{"formula": "HfZrO4", "sg": "No. 7", "case": "pair made of an interstitial H atom and W substituting for Hf, polar orthorhombic phase, Hf and Zr in alternate (001) planes, charge -1, spin 1, about C1 symmetry, nucleus: Hf with 7 O at 2.04 to 2.28 Å, 3.34 Å from the atom with the most spin", "xc": "DD-PBE0 on HSE06 geometries", "site spin magnetisation (Voronoi-cell integration) [electrons]": 0.007}
{"formula": "surface formed by adsorbing 14.2 Br per nm² on clean NiSi(010) (Miller indices in the Pnma cell whose shortest axis is b)", "case": "removal of one surface atom as SiBr4(g), 1.13 nm² cell", "xc": "rev-vdW-DF2//r2SCAN+rVV10", "remark": "not checked against measurements; a rebuilt layer, which a real surface needn't reach; an upper bound; the starting surface has a lower form", "ΔE_removal at the most favorable site found, with any ligands drawn from the surface [eV]": 0.54}
{"formula": "Pd2Si", "sg": "P-62m", "case": "Cl trapped at a vacancy of Pd, the lowest of the inequivalent Pd sites, Cl next to 6 Pd and 5 Si, host Si displaced off the lattice sites, including the vacancy's formation, Cl taken from HCl with release of H2, removed Pd referred to the pure element", "xc": "PBEsol on rescaled r2SCAN geometries", "remark": "not checked against measurements", "heat of solution without zero-point correction [eV]": 3.67, "impurity solution energy after r2SCAN zero-point correction [eV]": 3.66}
{"formula": "GaN", "sg": "P63mc", "case": "ordered alloy with Ge on 1 of 8 Ga sites, wurtzite structure, neutral Ga7GeN8 cell of symmetry P3m1, in tension along [0001], other stresses relaxed", "xc": "r²SCAN", "remark": "run without spin, though a magnetic state lies lower at the highest stress", "true tensile stress at 1% strain [GPa]": 2.82, "true tensile stress at 2.5% strain [GPa]": 7.06, "true tensile stress at 5% strain [GPa]": 13.8, "true tensile stress at 7.5% strain [GPa]": 19.7, "true tensile stress at 10% strain [GPa]": 24.2, "true tensile stress at 11.2% strain [GPa]": 26.0}
{"formula": "gaseous AuI2", "case": "name: gold diiodide", "xc": "binary-encounter-Bethe (BEB) theory on G0W0 levels//ωB97X-D3(BJ)", "remark": "not checked against measurements", "peak electron-impact total ionization cross section (TICS) [Å²]": 17.3, "electron ionization (EI) cross-section peak energy [eV]": 60}
{"formula": "zinc-blende BP", "sg": "F-43m", "case": "Ag on B's site", "xc": "r²SCAN", "remark": "the spin is unsure", "unpaired electron number in the q = +1 state": 1, "unpaired electron number in the q = 0 state": 0.0, "unpaired electron number in the q = -1 state": 1, "on-site magnetic moment of Ag in the +1 charge state, integrated over the PAW sphere [μ_B]": 0.15, "on-site magnetic moment of Ag in the -1 charge state, integrated over the PAW sphere [μ_B]": 0.16}
{"formula": "(111) face of bare silver", "case": "ordered monolayer of the alkyne C10H18 (R-C≡CH → RCC* + ½ H2, R = octyl), 3.97 molecules per nm², 2 per cell", "xc": "r2SCAN+rVV10 on rev-vdW-DF2 geometries", "remark": "this kind of calculation missed its lab check; such changes were mostly too negative", "ΔWF upon coating [eV]": -1.36}
{"formula": "(0001) face of bare rhenium", "case": "ordered monolayer of the amine C8H19N (R-NH2 → RNH2*, R = octyl)", "xc": "r2SCAN+rVV10 on rev-vdW-DF2 geometries", "remark": "this kind of calculation missed its lab check", "grafting density giving the lowest per-molecule energy (of 3.81, 4.36 and 5.08) [molecules/nm²]": 3.81}